First-principles data

monoclinic hafnium oxide (space group P2₁/c, no. 14), N_O-Mg_Hf pair by DFT-HSE06 (remark: shallow levels aren't counted) => lowest stable charge state -3 e